Computed values

C8H4N2Se2 (space group P21/c), at 1.5 GPa; MN12-SX; calculated band gap Eg 3.58 eV
Sr3In4O9 (space group R32); DFT-HSE06; calculated band gap Eg 3.00 eV
InAl (space group Amm2); WC; calculated band gap Eg 0.00 eV
Pb3SeTe2 (space group I4/mmm); DFT (LDA); calculated band gap Eg 0.40 eV
Zn2Mg2S3Se (space group Cmm2); DFT-HSE06; calculated band gap Eg 3.43 eV
HgCd3S3Te (space group P3m1), external pressure of 4 GPa; DFT-HSE06; calculated band gap Eg 0.29 eV
Co5FeCr6 (space group Immm); SCAN+rVV10; calculated band gap Eg 0.00 eV
SiO2 (space group P1), +1% uniaxial strain along [100]; DFT (LDA); calculated band gap Eg 5.68 eV; vs observed: unstrained SiO2 (phase not stated): band gap = 9.0 eV (300 K)